Computed values

(101) surface of α-cristobalite SiO₂ with OCH₃ at a coverage of 4.9 nm⁻², surface O atom (bonded to Si, and to Al of the adsorbate; 1.5 Å below the adsorbate-free surface's top heavy atom) beside reacted AlCl3 (split into AlCl2 (on O) and CH3Cl (with CH3 from the slab, with no bond to the surface)), areal coverage of 0.61 per square nanometer by r2SCAN+rVV10 (remark: other products may be lower) → length of the O–Si bond 1.59 Å, O–Al bond length to the adsorbate 1.70 Å